{"compound": "Pt5PdTe12", "space_group": "C2/m", "method": "BEEF-vdW", "remark": "doubtful: it includes the strain energy of another functional's geometry", "heat of formation [eV/atom]": -0.3}